Simulation summary

Crystal	Space group	Case	Functional	Remark	Result
a-GaZnO (Ga:Zn = 5:1)	-	Ga atom (bonded to 4 O; 2.61 Å from the defect) at an O vacancy with one H 3.9 Å away (charge +1; as H on metal; the missing O was bonded to 3 Ga; the metals nearest to the vacant site are Ga at 1.8 Å, Ga at 2.1 Å, Ga at 2.4 Å, Ga at 2.9 Å and Ga at 3.2 Å)	LAK on r2SCAN geometries	such values missed their lab check; a learned potential made the glass	C_Q (e²qQ/h) of ⁷¹Ga 21.7 MHz
the gas-phase protolysis Pt(MeCp)(CH3)2(NH2) + NH3 → Pt(MeCp)(CH3)(NH2)2 + CH4	-	-	ωB97X-D3(BJ)	-	entropy of the singlet transition state relative to the separated reactants at 298 K and 1 bar -155.9 J/(mol K); ZPE contribution to ΔH‡ relative to the separated reactants on the singlet surface -6.3 kJ/mol
gas-phase reaction ReCl5 + N2H4 → Re(NH2NH)Cl4 + HCl	-	-	transition-state theory with Eckart tunneling on PW6B95-D3(BJ)//ωB97X-D3(BJ)	the same calculation in ωB97M-V missed its lab check on rates; overstated, as the saddle lies below the reactants; strong spin-orbit coupling is left out	log10(k_∞/cm³ molecule⁻¹ s⁻¹) at 100 °C -9.7; log10(k_∞/cm³ molecule⁻¹ s⁻¹) at 200 °C -10.5; log10(k_∞/cm³ molecule⁻¹ s⁻¹) at 300 °C -11.2; log10(k_∞/cm³ molecule⁻¹ s⁻¹) at 400 °C -11.6
amorphous In-Ga-Zn-O (In:Ga:Zn = 4:1:1)	-	O atom (neighbours Ga at 1.96 Å (which has 5 O), In at 2.19 Å (6 O), In at 2.19 Å (5 O), In at 2.32 Å (7 O); 3.99 Å from the defect) at an O vacancy with one H 2.6 Å away (charge -1; as H on metal; the missing O was bonded to 3 In and 1 Zn; the metals nearest to the vacant site are Ga at 1.7 Å, In at 1.7 Å, In at 2.5 Å, In at 2.9 Å and Zn at 3.2 Å)	HSE06 ΔSCF on r2SCAN geometries	not checked against measurements; a learned potential made the glass; metals trap two of the electrons, and in HSE06 such forms are almost never as stable as charge +1; without the cell's charged background, about 0.2 eV higher per unit of positive charge	O 1s XPS binding energy shift vs. the mean over O atoms in the defect-free film -0.44 eV
amorphous In-Ga-Zn-O (In:Ga:Zn = 5:1:6)	-	O atom (bonded to 1 In and 3 Zn at 1.96 to 2.13 Å), defect-free, quenched sample 6	LAK on r2SCAN geometries	such values missed their lab check; a learned potential made the glass	¹⁷O quadrupolar coupling constant C_Q 2.37 MHz
elementary step TiCl4(ads) + SiI3(ads) → TiCl3(ads) + SiClI3(ads) on Si-terminated C49 TiSi2(021) (a < c < b axis setting)	-	-	optB88-vdW//rev-vdW-DF2	the same calculation in rev-vdW-DF2 missed its lab check; the surface itself rearranges; an adsorbate has partly split; close to its periodic image, so may depend on the cell's size; DFT didn't follow the whole path	barrier height from the separately adsorbed reactants 0.39 eV
a-GaZnO (Ga:Zn = 2:1)	-	O atom (bonded to 2 Ga and 1 Zn; 2.63 Å from the defect) at an O vacancy holding one H (charge -1; as H on metal; the missing O was bonded to 3 Ga; nearest metals Ga at 1.5 Å, Ga at 1.7 Å, Ga at 2.1 Å, Zn at 3.6 Å and Ga at 3.6 Å)	DFT-r2SCAN	such values missed their lab check; a learned potential made the glass; metals trap two of the electrons	¹⁷O quadrupolar coupling constant C_Q 6.49 MHz; quadrupole asymmetry parameter η 0.31
amorphous GeSe2 network	-	one He atom, at one cell's lowest site, centred 3.54 Å from the nearest atom of the undisturbed glass, closest contact He to Se 3.54 Å	r2SCAN on r2SCAN+rVV10 geometries	not checked against measurements; a learned potential made the glass	ΔE_sol (free gas → dissolved state, negative if exothermic) 0.01 eV
CO adsorbed on Al-terminated γ-TiAl(110) precovered with 17.5 Al per nm²	-	1.37 nm² cell	rev-vdW-DF2	-	net Bader charge of the adsorbate -2.99 e; Δφ on adsorption -0.07 eV; highest harmonic vibrational frequency of the adsorbate 673 1/cm
wurtzite GaN	-	Be_Ga–V_Ga pair, net spin 1 μB at charge +1 and 0 μB at charge 0, in a metastable form at charge 0	DD-r2SCAN	the same atoms are lower as another defect	(+/0) charge transition level above the VBM 2.01 eV; (+/0) charge transition level below the CBM 1.68 eV
β-Si3N4(0001) functionalized with NH2 at 6.0/nm² and NH at 6.0/nm²	-	band of the N-C stretch of CH3 bonded to N (mixed with the C-C stretch of CH3 bonded to C; the 3rd highest in wavenumber of 3 such; 2 modes per cell) at the reacting site after the step N-H* + Hf(NEtMe)4 → N-Hf(NEtMe)3* + HNEtMe, 1.5 nm² cell	rev-vdW-DF2	the product may have lower forms	avg. bond length (stretching bonds) 1.462 Å
Mg/Mo co-substituted Pca2₁ ZrO2 (Mg on 3.12% of cation sites, Mo on 3.12% of cation sites)	-	stress-free, one quasi-random Zr30MgMoO64 cell, uniform polarization reversal through the tetragonal structure	DFT (LDA)	not checked against measurements	polarization reversal barrier 29.4 meV per formula unit; energy of the switched state relative to the initial state, with the dopant sites unchanged -0.8 meV per formula unit; spontaneous polarization P_s (half the switched charge along c) 56.0 μC/cm²
an O vacancy near the interface of GeO2 on Ge(001)	-	0.9 Å into the amorphous GeO2 from interface 2, at a site bonded to 2 Ge	DFT-HSE06	one site in one model; shallow levels aren't counted	Fermi-level-independent charge state within the band gap of Ge 0.00 e
amorphous form of In2O3	-	O atom (bonded to 4 In; 3.99 Å from the defect) at interstitial H (charge -1; as a hydroxyl; nearest metals In at 2.6 Å, In at 2.7 Å, In at 2.8 Å, In at 2.8 Å and In at 2.9 Å)	HSE06 on r2SCAN geometries	such values missed their lab check; a learned potential made the glass; metals trap two of the electrons, and in HSE06 such forms are almost never as stable as charge +1; includes a lasting rearrangement of the glass	¹⁷O quadrupolar coupling constant C_Q -1.69 MHz
trigonal LiNbO3	-	Rh_Nb defect	G0W0 from r2SCAN + r2SCAN relaxation energies	less sure for a partly filled d or f shell; a lower state may be missing; the host's gap is unsure; not converged with the cell's size; not checked against measurements	(2−/3−) charge transition level above the VBM 4.76 eV
ALD surface step MoCl4* + Si* → MoCl3* + SiCl* on Mo(321) with 5.4 nm⁻² of preadsorbed Si	-	1.11 nm² cell	harmonic transition-state theory on RPBE//rev-vdW-DF2	it may split as it lands; may be too fast, as any rise to the separated fragments isn't counted	200 °C forward rate constant per site at unit coverages, log10(k/s⁻¹) 10.6; 300 °C forward rate constant per site at unit coverages, log10(k/s⁻¹) 10.9; 400 °C forward rate constant per site at unit coverages, log10(k/s⁻¹) 11.2
CuAu-I ordered InGaAs2	P-4m2	Si on In's site next to a vacancy of Ga, In and Ga in alternate (001) planes (the real alloy is mostly random), charge -2, C1 symmetry, atom: the defect's Si, with 4 As as neighbours	DFT-r2SCAN	-	Einstein frequency along the stiffest axis (all other atoms fixed) 346 1/cm; single-atom vibrational frequency along the axis of intermediate stiffness with all other atoms frozen 312 1/cm; lowest principal Einstein frequency of the atom with the rest of the lattice held fixed 307 1/cm
ZrO2(-111) (monoclinic, fluorinated surface, 18.0 F/nm²)	-	reaction ZrBr4* → Zr vacancy + ZrBr4(g) at a top Zr atom (originally bonded to 6 F; already out on the surface, 6.4 Å from its lattice site), in a rebuilt form of the surface, 1.33 nm² cell	r2SCAN+rVV10	not checked against measurements; a state may be metastable; the surface has many rebuilt forms, and lower ones may exist; the surface is metastable, as it has a lower form	etch product desorption energy 2.22 eV
Ce-doped antipolar orthorhombic Pbca ZrO2 with 12.5% of the cation sites occupied by Ce	-	clamped to the polar phase's (001) plane at -2% biaxial strain, in its own lowest orientation, one quasi-random Zr28Ce4O64 cell	DFT-r2SCAN	not checked against measurements	total energy difference with respect to the Pca2_1 ferroelectric film -27.8 meV per formula unit
alpha-quartz GeO2	P3_121	Hf_Ge–Si_Ge pair, charge +1, spin 1/2, about C1 symmetry, nucleus: O with 1 Si at 1.60 Å and 1 Ge at 1.76 Å, 2.53 Å from the atom with the most spin	DFT-HSE06	HSE06, which gave the structure, may spread the hole too far	¹⁷O principal hyperfine coupling constant (smallest in magnitude) 17.3 MHz; ¹⁷O A-tensor eigenvalue of intermediate magnitude 17.5 MHz; oxygen-17 hyperfine interaction tensor eigenvalue farthest from zero -53.3 MHz; core-polarization contribution to the ¹⁷O isotropic hyperfine coupling constant 19.9 MHz
rhombohedral perovskite LaAlO3	-	Ca_La defect, net spin 2 μB at charge +1 and 1 μB at charge 0	HISS	from an extrapolated curve; such barriers missed their lab check, and real ones can be far lower	height of the crossing point above the initial-state minimum in the configuration coordinate diagram, hole capture at q = 0 0.11 eV; Marcus barrier for hole capture in charge state 0 0.13 eV
clean rutile SnO2 (110) surface	-	ordered monolayer of the amine C12H27N (R-NH2 → RNH2*, R = dodecyl), 2.33 molecules per nm², 1 per cell	optB88-vdW on rev-vdW-DF2 geometries	this kind of calculation missed its lab check; sensitive to the slab's thickness; such changes were mostly too negative	vacuum level shift ΔE_vac on coating, excluding band bending -2.22 eV
the aqueous cleavage of the Si-O bond of Si(CH2OH)(OH)2-OSiH3 (a cluster model of a low-k film or a silane's monolayer) by F⁻	-	3 further explicit waters, etchant at 1 mol/L, associative path	ωB97M-V/SMD//B3LYP-D4	this method missed its lab check	Gibbs free energy of the reactant complex relative to the separated reactants at 25 °C 16.1 kJ/mol; Gibbs free energy of the first transition state (Si-F bond formation) relative to the separated reactants at 25 °C 32.5 kJ/mol; Gibbs free energy of the intermediate (adduct) relative to the separated reactants at 25 °C 19.4 kJ/mol; G_rel(TS2) at 25 °C (Si–O bond rupture, isolated reactants = 0) 54.7 kJ/mol; Gibbs free energy of the product complex relative to the separated reactants at 25 °C 34.2 kJ/mol
gaseous Ru(OMe)2	-	name: dimethoxoruthenium	binary-encounter-Bethe (BEB) theory on G0W0 levels//ωB97X-D3(BJ)	not checked against measurements	total EI cross section (70 eV) 16.4 Å²; total EI cross section (100 eV) 16.2 Å²; total EI cross section (200 eV) 13.3 Å²; total EI cross section (500 eV) 8.00 Å²; total EI cross section (1000 eV) 4.91 Å²